Computed values

compound; symmetry; system; method; remark; work function [eV]; measured
Ni2CuAl5; R3m, rhombohedral; (11-20) slab, 5.6 Å film; HSE03; -; 4.29; -
Ta2CN; P-6m2, hexagonal; (11-20) slab, 4.5 Å film; BEEF-vdW; -; 4.43; -
Ir2CoZn; -; film, in (100) orientation,, about 9 Å thick, with Ni for the outermost Co; GGA-PBEsol; -; 5.21; -
AuInBi; P6_3mc, hexagonal; (11-20) slab, 4.5 Å film; r²SCAN; -; 4.25; -
Sc4SbTe3; I4/mmm, tetragonal; (100) slab, 8.7 Å film; LDA; -; 3.70; -
BaNbRhAs2; I-4m2, tetragonal; (100) slab, 6.1 Å film; HSE; -; 3.44; -
PdZn3; I4/mmm, tetragonal; (100) slab, 7.5 Å film; r²SCAN; -; 4.33; -
gray As; R-3m; sheet, 3 layers; HSE06+D3(BJ); doubtful; 4.19; As (R-3m): work function = 4.72 eV (photoelectric)
Fe4CoSi; P4/mmm, tetragonal; (101) slab, 10.6 Å film; N12; -; 3.74; -
Zr3RhN; Cmcm, orthorhombic; (110) slab, 6.2 Å film; r²SCAN; -; 3.00; -
dititanium carbide; -; film, in (100) orientation,, about 10 Å thick, with Cr for the outermost Ti; HSE; -; 3.93; -
Sr2Pt2Al3; C2/m, monoclinic; (001) slab, 12.9 Å film; r²SCAN; -; 3.26; -
NbW2; Cmmm, orthorhombic; (100) slab, 9.5 Å film; HSE; -; 4.21; -
NbMoPt4; Pmmm, orthorhombic; (110) slab, 9.1 Å film; TASK; -; 4.80; -
NbPdTe2; P2_1/c, monoclinic; atomically thin sheet, 1 layer; rVV10; -; 4.63; -
Ir2O2F3; -; (001) film, about 11 Å thick (on the ordered crystal's own axes), with Br for the outermost F; LDA; -; 6.05; -